{"formula": "Li2O7Sn3", "sg": "P-1", "case": "Sb replacing Sn", "xc": "r2SCAN+rVV10, against HSE06's band edges", "donor transition level below the conduction band minimum [eV]": 0.66, "deepest defect energy level (above the VBM or below the CBM, whichever is closer) [eV]": 0.66}
{"formula": "chalcopyrite copper thiogallate", "case": "H in an interstitial position", "xc": "r2SCAN+rVV10, against HSE06's band edges", "donor transition level below the conduction band minimum [eV]": 0.98, "EA − EV [eV]": 1.21, "deepest defect energy level (above the VBM or below the CBM, whichever is closer) [eV]": 0.98}
{"formula": "neodymium aluminum oxide perovskite", "sg": "R-3c", "case": "K in an interstitial position", "xc": "r2SCAN, against HSE06's band edges", "remark": "4f levels left out", "donor transition level below the conduction band minimum [eV]": 1.30, "deepest defect energy level (above the VBM or below the CBM, whichever is closer) [eV]": 1.30}
{"formula": "GaN3O2P2", "sg": "Pbam", "case": "Si replacing Ga", "xc": "r2SCAN, against HSE06's band edges", "donor transition level below the conduction band minimum [eV]": 0.58, "EA − EV [eV]": 4.01, "deepest defect energy level (above the VBM or below the CBM, whichever is closer) [eV]": 0.58}
{"formula": "Ba3PtS4Se2Zr", "sg": "Cc", "case": "K replacing Ba", "xc": "r2SCAN, against HSE06's band edges", "donor transition level below the conduction band minimum [eV]": 1.94, "EA − EV [eV]": 0.42, "deepest defect energy level (above the VBM or below the CBM, whichever is closer) [eV]": 0.42, "peak position of the acceptor luminescence band [eV]": 1.53, "classical carrier capture barrier ΔEb [eV]": 1.34}
{"formula": "CdHgTe4Zn2", "sg": "I-4", "case": "H in an interstitial position", "xc": "r2SCAN+rVV10, against HSE06's band edges", "donor transition level below the conduction band minimum [eV]": 0.39, "EA − EV [eV]": 1.03, "deepest defect energy level (above the VBM or below the CBM, whichever is closer) [eV]": 0.39, "ΔE_form(H_i, q = +1) at the VBM [eV]": 1.06}
{"formula": "Hf2GeSiO8", "sg": "I-4", "case": "interstitial Cu", "xc": "r2SCAN, against HSE06's band edges", "donor transition level below the conduction band minimum [eV]": 1.70, "EA − EV [eV]": 4.76, "deepest defect energy level (above the VBM or below the CBM, whichever is closer) [eV]": 2.40}
{"formula": "La4Zn3W3O18", "sg": "C2", "case": "Cd on La's site", "xc": "r2SCAN, against HSE06's band edges", "donor transition level below the conduction band minimum [eV]": 3.14, "Cd acceptor level above the valence band maximum [eV]": 0.97, "deepest defect energy level (above the VBM or below the CBM, whichever is closer) [eV]": 0.97}
{"formula": "BGa3O6", "sg": "Pnma", "case": "H in an interstitial position", "xc": "r2SCAN, against HSE06's band edges", "donor transition level below the conduction band minimum [eV]": 0.06, "EA − EV [eV]": 4.86, "deepest defect energy level (above the VBM or below the CBM, whichever is closer) [eV]": 0.06, "H⁺ interstitial formation energy at the top of the valence band (chemical potential from H2 gas) [eV]": -2.56}
{"formula": "KDyTe2", "sg": "R-3m", "case": "interstitial H", "xc": "r2SCAN+rVV10, against HSE06's band edges", "remark": "4f levels left out", "donor transition level below the conduction band minimum [eV]": 1.06, "EA − EV [eV]": 0.85, "deepest defect energy level (above the VBM or below the CBM, whichever is closer) [eV]": 0.85}
{"formula": "scheelite-type hafnium germanate", "case": "Cu in an interstitial position", "xc": "r2SCAN, against HSE06's band edges", "donor transition level below the conduction band minimum [eV]": 1.45, "EA − EV [eV]": 4.76, "deepest defect energy level (above the VBM or below the CBM, whichever is closer) [eV]": 2.59}
{"formula": "Ca3SnO", "sg": "R-3m", "case": "interstitial H", "xc": "r2SCAN, against HSE06's band edges", "donor transition level below the conduction band minimum [eV]": 1.01, "EA − EV [eV]": 0.01, "deepest defect energy level (above the VBM or below the CBM, whichever is closer) [eV]": 0.01, "ΔE_form(H_i, q = +1) at the VBM [eV]": 1.14}
{"formula": "Ba3MoN4", "sg": "Pbca", "case": "C on N's site", "xc": "r2SCAN, against HSE06's band edges", "donor transition level below the conduction band minimum [eV]": 1.25, "deepest defect energy level (above the VBM or below the CBM, whichever is closer) [eV]": 1.25, "dopant acceptor ionization energy EA − EV [eV]": 1.55}
{"formula": "BePo", "sg": "P63mc", "case": "interstitial H", "xc": "r2SCAN, against HSE06's band edges", "donor transition level below the conduction band minimum [eV]": 2.10, "EA − EV [eV]": 0.28, "deepest defect energy level (above the VBM or below the CBM, whichever is closer) [eV]": 0.28, "ΔE_form(H_i, q = +1) at the VBM [eV]": 1.75}
{"formula": "Pd3Se4Tl2", "sg": "Fmmm", "case": "H in an interstitial position", "xc": "a hydrogen-like model (on r2SCAN+rVV10's band mass)", "remark": "a hydrogen-like estimate", "donor transition level below the conduction band minimum [eV]": 0.01, "deepest defect energy level (above the VBM or below the CBM, whichever is closer) [eV]": 0.01}
{"formula": "Bi25O40V", "sg": "C2", "case": "H in an interstitial position", "xc": "r2SCAN, against HSE06's band edges", "donor transition level below the conduction band minimum [eV]": 0.20, "deepest defect energy level (above the VBM or below the CBM, whichever is closer) [eV]": 0.20, "EA − EV [eV]": 2.77, "H⁺ interstitial formation energy at the top of the valence band (chemical potential from H2 gas) [eV]": -1.87}